Simulation summary

Within r2SCAN meta-GGA, C at the coincidence interface of Cu(111) with β-Si3N4(0001) (one solute atom per 0.50 nm², matched at 9:1 surface cells, rotated by 0°, Si3N4 strained by -0.3% and -0.3%) (remark: not checked against measurements; an idealized interface, with no sites tried inside the Si3N4; the fracture surfaces are metastable; the conductor would break within itself first; holds only for this coverage, as the guest rebuilds the face; includes a transfer of charge that parted faces wouldn't have) is found to have an E_seg,FS (interstitial site in bulk Cu, solute on the Si3N4 fracture surface, negative if favourable) of -2.02 eV.